First-principles data

Within DFT-PBEsol, Co2GeS4 (I-42m) (with the lattice vectors of Mn2GeS4) is found to have a lowest optical phonon at the zone centre (negative if imaginary) of 128.5 cm⁻¹.

SnTe (R-3m) (+1.5% biaxial strain parallel to (0001), zero out-of-plane strain) was studied in rVV10, where its lowest optical phonon at the zone centre (negative if imaginary) equals 40.79 cm⁻¹.

Within rVV10, Ga3InS2Te2 (P3m1) (applied [1-100]–[11-20] shear of +3.38%) is found to have a lowest optical phonon at the zone centre (negative if imaginary) of 18.82 cm⁻¹.

Within DFT-PBEsol, Ag2GaLuS4 (I-4) is found to have a lowest optical phonon at the zone centre (negative if imaginary) of 27.32 cm⁻¹, a mean electronic relative permittivity of 6.649 and a long-wavelength refractive index (mean over directions) of 2.579.

Within rVV10, monoclinic As2Te3 (+2% biaxial strain parallel to (001), zero out-of-plane strain) is found to have a lowest optical phonon at the zone centre (negative if imaginary) of 36.48 cm⁻¹.

Within DFT-PBEsol, ReIn (P6/mmm) is found to have a lowest optical phonon at the zone centre (negative if imaginary) of 51.87 cm⁻¹.

Within CAM-B3LYP, Rb2AuCl (Cmcm) is found to have a lowest optical phonon at the zone centre (negative if imaginary) of 15.07 cm⁻¹.

AgLaSSe2Sr (Cmcm) was studied in DFT-r2SCAN, where its lowest optical phonon at the zone centre (negative if imaginary) equals 49.01 cm⁻¹.